DFT results

According to DFT-r2SCAN, Pb1 Ti2 in P63/mmc, no. 194 (remark: without LO-TO splitting) has a highest Γ-point phonon frequency of 262 cm^-1.